DFT results

According to ωB97X-D3(BJ), a gas-phase ligand-exchange intermediate (reactants ZrCl₄ + BBr₃, products ZrBrCl₃ + BBr₂Cl) (singlet, with both the reactant and the product bonds) has a separation of the boron and chlorine atoms between which the reaction forms a bond of 1.87 Å and a boron-chlorine bond order from Mayer analysis for the bond that the reaction forms of 0.96.